Within r2SCAN meta-GGA, the (100) surface of KNi2Se2 (I4/mmm) (5.8 Å film) is found to have a vacuum work function of 3.83 eV. A Ge substitutional on Bi (Ge_Bi) in a sheet of BiSnSbSe4 (sublattice concentration 1/4) was studied in r2SCAN meta-GGA (remark: doubtful), where its vacuum work function equals 5.52 eV. Within optB88-vdW, MoTiN(110) (I41md) (4.4 Å thick) is found to have a vacuum work function of 3.87 eV. Within DFT (PBE), InScN2(100) (C2/m) (14.5 Å thick) is found to have a vacuum work function of 3.91 eV. rock-salt titanium nitride(001) (4.2 Å thick) was studied in DFT-LDA, where its vacuum work function equals 2.96 eV. Measurements on TiN (Fm-3m) find a work function of 3.75 eV. Ir2B3(100) (C2/m) (5.2 Å thick) was studied in r2SCAN meta-GGA, where its vacuum work function equals 5.63 eV. The (11-20) surface of Y2In (P63/mmc) (10.6 Å film) was studied in DFT (PBEsol), where its vacuum work function equals 3.51 eV. Within DFT (PBEsol), a (111) film of Ir3Zr (roughly 9 Å in thickness, outermost Ir sites occupied by Cd) is found to have a vacuum work function of 4.27 eV. InMn2B2(100) (Cmmm) (4.3 Å thick) was studied in rev-vdW-DF2 (remark: doubtful), where its vacuum work function equals 4.71 eV. Within DFT (PBE), a sheet of 1T-platinum diselenide (3 ML) (remark: doubtful) is found to have a vacuum work function of 4.53 eV. Within DFT (PBE), the (001) surface of pyrite-type NiS2 (Pa-3) (5.5 Å film) is found to have a vacuum work function of 4.83 eV. Within DFT (PBE), AgCo(11-20) (P-6m2) (5.4 Å thick) is found to have a vacuum work function of 4.27 eV. IrRu(001) (Pmmn) (19.0 Å thick) was studied in revPBE, where its vacuum work function equals 4.63 eV. The (110) surface plane of tetrataenite (FeNi) (7.1 Å thick) was studied in DFT (PBEsol), where its vacuum work function equals 4.38 eV. Heusler SnAg2Li(110) (6.9 Å thick) was studied in DFT (PBEsol), where its vacuum work function equals 4.28 eV. Within DFT (PBE), Mo3WN2(100) (Imm2) (6.3 Å thick) is found to have a vacuum work function of 3.95 eV. Within DFT-LDA, the (110) surface plane of molybdenum tetraboride (MoB4) (Immm) (10.2 Å thick) is found to have a vacuum work function of 5.33 eV. Within DFT (PBEsol), orthorhombic platinum silicide(100) (5.6 Å thick) is found to have a vacuum work function of 5.20 eV. In experiments on PtSi (Pnma), the work function is 5.4 eV (approximate mid-value of reported values). Within PW91, Ge4SiC3(11-20) (P3m1) (5.0 Å thick) is found to have a vacuum work function of 4.50 eV. GeSiC(11-20) (P3m1) (8.3 Å thick) was studied in DFT (PBE), where its vacuum work function equals 4.58 eV. MoTiSi2(010) (P21/m) (8.0 Å thick) was studied in DFT (PBEsol), where its vacuum work function equals 4.59 eV. Within DFT-LDA, Hf3Si2(100) (P4/mbm) (10.5 Å thick) is found to have a vacuum work function of 4.06 eV. Within HSEsol, C substituting for N (site 2 of 2) in a sheet of ScNbN2Br2 (25% C) (remark: doubtful) is found to have a vacuum work function of 7.34 eV. Within DFT-LDA, the (001) surface of IrO2 (P42/mnm) (7.9 Å film) is found to have a vacuum work function of 5.05 eV. Cd2Th(11-20) (P6/mmm) (15.1 Å thick) was studied in r2SCAN meta-GGA, where its vacuum work function equals 3.95 eV. L10 iron platinum(101) (P4/mmm) (13.1 Å thick) was studied in DFT (PBEsol), where its vacuum work function equals 5.15 eV. WSiGe(010) (Pmmn) (12.0 Å thick) was studied in DFT (PBE), where its vacuum work function equals 4.52 eV. Within DFT (PBE), InPd2La(10-10) (P63/mmc) (4.0 Å thick) is found to have a vacuum work function of 3.07 eV. The (110) surface of delta′-Ti2N (I41/amd) (4.4 Å film) was studied in DFT (PBE), where its vacuum work function equals 3.28 eV. A sheet of GeSb2Se4 (R3m) (2 ML) was studied in DFT-LDA (remark: doubtful), where its vacuum work function equals 4.70 eV. Within r2SCAN meta-GGA, Hg2K(110) (Imma) (10.8 Å thick) is found to have a vacuum work function of 2.67 eV. The (100) surface of rutile VO2 (P42/mnm) (6.8 Å film) was studied in r2SCAN meta-GGA, where its vacuum work function equals 5.96 eV. As measured, VO2 (P21/c) has a work function of 4.81 eV.